{"compound": "Ir4 Si1 Zn3", "space_group": "I4/mmm", "system": "point defect In_Zn (14-fold site), 1 in 12", "method": "DFT (PBEsol)", "remark": "doubtful", "substitution energy [eV]": 0.5}